Computed values

* ScCr₆Ge₆ (scandium chromium germanide) (space group P6/mmm, no. 191): DFT (PBE) magnetization M 0.0 Bohr magnetons per atom
* SnPbZrRuO₆ (space group Imm2, no. 44): DFT (r2SCAN) magnetization M 0.2 Bohr magnetons per atom
* HfVS4 (space group P-6m2), spins ferromagnetic: vdW-DF-C09 magnetization M 0.1 Bohr magnetons per atom
* Co5Pt2Cu (space group P3m1), +0.5% biaxial strain in the (0001) plane: DFT (PBE) magnetization M 1.1 Bohr magnetons per atom
* C1b MnAuSb: vdW-DF-cx (remark: not the ground state) magnetization M 1.5 Bohr magnetons per atom
* VRuSi (space group P31m), on the lattice of WRuSi: DFT-LDA magnetization M 0.1 Bohr magnetons per atom
* intermetallic TaWCo (space group P3m1, no. 156), using the TaWMo cell parameters: DFT (r2SCAN) magnetization M 0.7 Bohr magnetons per atom
* intermetallic Fe₇PtMnNi₅ (space group P4mm, no. 99): DFT (r2SCAN) magnetization M 1.9 Bohr magnetons per atom
* perovskite GdScO₃, -0.8% [010] uniaxial strain: DFT (PBEsol) magnetization M 1.4 Bohr magnetons per atom
* cubic PbVO3 (space group Pm-3m), spins alternating (110) planes: DFT (r2SCAN) magnetization M 0.0 Bohr magnetons per atom
* SbCoO₃ (space group R3, no. 146): PBE+U magnetization M 0.0 Bohr magnetons per atom
* intermetallic CoNiAl (space group P3m1, no. 156), under biaxial strain of -2.25% in the (10-10) plane: DFT (PBEsol) magnetization M 0.3 Bohr magnetons per atom